Computed values

crystal	symmetry	case	functional	remark	change in unrelaxed cleavage energy per Mo atom with respect to the pristine crystal [eV]	maximum traction under rigid separation (estimated at the PBEsol peak-traction opening) [GPa]	relative change in peak traction with respect to the pure crystal, estimated at the PBEsol peak opening [%]
Co	P63/mmc	cleavage through a sheet of Mo on Co sites in the (0001) plane, 4.78 Mo per nm² or 1 per 4 primitive cells of the plane, neutral cell, cut between atomic planes 1.98 Å apart	r²SCAN on rescaled PBEsol geometries	not checked against measurements	0.01	33.6	-3.3